Computed values

The N–N complex (N_O–N_O) in cubic yttrium oxide (Ia-3, No. 206) (charge +2, spin 1, about C2 symmetry, nucleus: Y with 4 O at 2.18 to 2.21 Å and 2 N at 2.36 Å, 2.36 Å from the atom with the most spin) was studied in hybrid DFT (HSE06) (remark: the isotropic part lacks core polarization), where its isotropic ⁸⁹Y hyperfine coupling a equals 8.45 MHz and its axial ⁸⁹Y hyperfine coupling b (A∥ = a + 2b) equals -3.28 MHz.
Y on Al's site next to a vacancy of Al in α-Al2O3 (R-3c) (charge 0, spin 1/2, about C1 symmetry, nucleus: Y with 7 O at 2.09 to 2.83 Å, part of the defect, 7.11 Å from the atom with the most spin) was studied in hybrid DFT (HSE06) (remark: a lower, rearranged state exists; the isotropic part lacks core polarization), where its isotropic ⁸⁹Y hyperfine coupling a equals -0.03 MHz and its axial ⁸⁹Y hyperfine coupling b (A∥ = a + 2b) equals -0.02 MHz.
Within hybrid DFT (HSE06), the Al–Y complex (Al_La–Y_La) in hexagonal lanthanum oxide (P-3m1, No. 164) (charge +1, spin 1/2, about C1 symmetry, nucleus: Y with 7 O at 2.25 to 2.61 Å, part of the defect, 2.47 Å from the atom with the most spin) (remark: a lower, rearranged state exists; the isotropic part lacks core polarization) is found to have an isotropic ⁸⁹Y hyperfine coupling a of 6.94 MHz and an axial ⁸⁹Y hyperfine coupling b (A∥ = a + 2b) of 0.18 MHz.
Within PBEsol on HSE06 geometries, the F–Y complex (F_O–Y_Zr) in HZO (Pc, No. 7) (polar orthorhombic phase, Hf and Zr in alternate (001) planes, charge +1, spin 1/2, on the O site with 1 Hf and 2 Zr at a mean 2.11 Å, about C1 symmetry, nucleus: Y with 1 F at 2.20 Å and 6 O at 2.20 to 2.37 Å, part of the defect, 2.37 Å from the atom with the most spin) (remark: a lower, rearranged state exists; the isotropic part lacks core polarization) is found to have an isotropic ⁸⁹Y hyperfine coupling a of 1.21 MHz and an axial ⁸⁹Y hyperfine coupling b (A∥ = a + 2b) of -0.54 MHz.
The B–Y complex (B_Al–Y_Al) in 2H-aluminum nitride (charge +1, spin 1/2, about Cs symmetry, nucleus: Y with 5 N at 2.15 to 2.96 Å, part of the defect, 2.96 Å from the atom with the most spin) was studied in DD-PBE0 on HSE06 geometries (remark: the isotropic part lacks core polarization), where its isotropic ⁸⁹Y hyperfine coupling a equals 1.21 MHz and its axial ⁸⁹Y hyperfine coupling b (A∥ = a + 2b) equals -0.47 MHz.